{"formula": "ZrIrPtZn", "sg": "I-4m2, tetragonal", "xc": "DFT-PBEsol", "calculated band gap [eV]": 0.00}
{"formula": "AgZnPO4", "sg": "I-4", "case": "-1.6% biaxial strain in the (001) plane", "xc": "r²SCAN+D3(BJ)", "calculated band gap [eV]": 2.42}
{"formula": "Pt7Ag", "sg": "Fm-3m, cubic", "case": "fixed Pt7Ni cell", "xc": "LAK", "calculated band gap [eV]": 0.00}
{"formula": "InAlO2", "sg": "Cm, monoclinic", "xc": "GW (G0W0 from r²SCAN)", "calculated band gap [eV]": 1.46}
{"formula": "MgCd3Hg2Te6", "sg": "P3m1", "xc": "hybrid DFT (HSE06)", "calculated band gap [eV]": 0.87}
{"formula": "ZnInGe3", "sg": "Cm, monoclinic", "xc": "hybrid DFT (HSE06)", "calculated band gap [eV]": 0.00}
{"formula": "L12 Pt3Ni", "sg": "Pm-3m, cubic", "case": "under +2.25% shear between [110] and [001]", "xc": "r²SCAN+SOC", "calculated band gap [eV]": 0.00}
{"formula": "Ge7Si", "sg": "Cm, monoclinic", "xc": "HISS+SOC", "calculated band gap [eV]": 1.14}
{"formula": "Co5Ir", "sg": "C2/m", "xc": "vdW-DF-cx", "calculated band gap [eV]": 0.00}
{"formula": "SnCdS2", "sg": "C2, monoclinic", "case": "fixed SnHgS2 cell", "xc": "B1WC", "calculated band gap [eV]": 1.16}
{"formula": "RbH2PO3S", "sg": "Cm", "case": "on the lattice of KH2PO3S", "xc": "r²SCAN50", "calculated band gap [eV]": 8.97}
{"formula": "RuAgZn2", "sg": "P4/mmm, tetragonal", "xc": "DFT (r2SCAN)", "calculated band gap [eV]": 0.00}
{"formula": "cinnabar-type mercury telluride", "xc": "sX-LDA", "calculated band gap [eV]": 0.88, "experimental value": "HgTe (zincblende, F-43m): band gap = 0.0 eV (298 K, zero-gap, direct)"}
{"formula": "Sn2SeTe", "sg": "P4/nmm, tetragonal", "xc": "DFT (r2SCAN)", "calculated band gap [eV]": 0.00}
{"formula": "Au6As2O6SeS", "sg": "R3, rhombohedral", "xc": "AM05", "calculated band gap [eV]": 0.89}
{"formula": "Al2CO (aluminum monoxycarbide)", "sg": "R-3m, rhombohedral", "xc": "DD-r²SCANH", "calculated band gap [eV]": 2.24}
{"formula": "YNbO4 (yttrium niobate)", "sg": "I41/amd, tetragonal", "case": "under +3% shear between [100] and [001]", "xc": "B1WC", "calculated band gap [eV]": 5.54, "experimental value": "unstrained YNbO4 (C2/c): optical gap = 4.1 eV (absorbance spectrum)"}
{"formula": "zinc blende indium antimonide", "case": "under uniaxial strain of +3.6% in the [110] direction, other dimensions fixed", "xc": "SCAN", "calculated band gap [eV]": 0.00, "experimental value": "unstrained InSb (zincblende, F-43m): band gap = 0.17 eV (300 K)"}
{"formula": "Al4TeSe3At4", "sg": "P1, triclinic", "xc": "HSE06+D3(BJ)", "calculated band gap [eV]": 1.91}
{"formula": "Cd2HfSnO6", "sg": "R3, rhombohedral", "case": "+3% (0001) biaxial strain, out-of-plane dimension fixed", "xc": "GLLB-SC", "calculated band gap [eV]": 3.52}
{"formula": "KNa2POS3", "sg": "Cm, monoclinic", "case": "(001) biaxial strain, ε = +3%", "xc": "AM05", "calculated band gap [eV]": 3.20}
{"formula": "TaSe2 (tantalum diselenide)", "sg": "R-3m, rhombohedral", "case": "+3% (0001) biaxial strain, out-of-plane dimension fixed", "xc": "HSE06+D3(BJ)", "calculated band gap [eV]": 0.00, "experimental value": "unstrained TaSe2 (phase not stated): band gap = 0 eV (a metal, no gap)"}
{"formula": "Al2BAs3", "sg": "I-4m2, tetragonal", "case": "4 GPa", "xc": "DFT (r2SCAN)", "calculated band gap [eV]": 1.06}
{"formula": "NO2 (nitrogen dioxide)", "sg": "P-1, triclinic", "case": "2 GPa", "xc": "rVV10", "calculated band gap [eV]": 2.07}